{"compound": "AlRu", "space_group": "#221", "system": "vacancy-mediated Cd diffusion, substitutional on the Ru site, paired with V_Ru", "method": "RPBE on r2SCAN geometries", "remark": "not checked against measurements", "solute–vacancy binding enthalpy at 0 K (positive when the pair is bound) [eV]": 0.23}
{"compound": "OsAl", "space_group": "Pm-3m", "system": "Re migration by the vacancy mechanism, starting from Re on Os's site and a vacancy of Os, whose lowest pair has Re moved to Al's site", "method": "PBEsol on r2SCAN geometries", "remark": "not checked against measurements; the host rearranges differently round the pair and the lone vacancy", "solute–vacancy binding enthalpy at 0 K (positive when the pair is bound) [eV]": -0.02}
{"compound": "AlSc", "space_group": "#221", "system": "vacancy-mediated La diffusion, substitutional on the Sc site, paired with V_Sc", "method": "PBEsol on r2SCAN geometries", "remark": "not checked against measurements; may not be converged with the cell's size", "solute–vacancy binding enthalpy at 0 K (positive when the pair is bound) [eV]": 0.23}
{"compound": "HfB2", "space_group": "#191", "system": "vacancy-mediated Li diffusion, substitutional on the Hf site, paired with V_Hf", "method": "optB86b-vdW on r2SCAN geometries", "remark": "not checked against measurements; may not be converged with the cell's size", "solute–vacancy binding enthalpy at 0 K (positive when the pair is bound) [eV]": -0.52}
{"compound": "TiRu", "space_group": "#221", "system": "vacancy-mediated K diffusion, substitutional on the Ru site, paired with V_Ru", "method": "DFT (r2SCAN)", "remark": "not checked against measurements", "solute–vacancy binding enthalpy at 0 K (positive when the pair is bound) [eV]": 0.83}
{"compound": "Ni3Si", "space_group": "Pm-3m", "system": "Nb migration by the vacancy mechanism, on Ni's site, paired with a vacancy of Ni", "method": "RPBE on r2SCAN geometries", "remark": "not checked against measurements", "solute–vacancy binding enthalpy at 0 K (positive when the pair is bound) [eV]": 0.34}
{"compound": "NiSi2", "space_group": "Fm-3m", "system": "Y migration by the vacancy mechanism, on Ni's site, paired with a vacancy of Ni", "method": "RPBE on r2SCAN geometries", "remark": "not checked against measurements; the host rearranges differently round the pair and the lone vacancy; in the lowest pair an atom of Si has filled the Ni vacancy and left its own site empty", "solute–vacancy binding enthalpy at 0 K (positive when the pair is bound) [eV]": 2.51}
{"compound": "NbB2", "space_group": "#191", "system": "vacancy-mediated Rh diffusion, substitutional on the Nb site, paired with V_Nb", "method": "RPBE on r2SCAN geometries", "remark": "not checked against measurements", "solute–vacancy binding enthalpy at 0 K (positive when the pair is bound) [eV]": -0.04}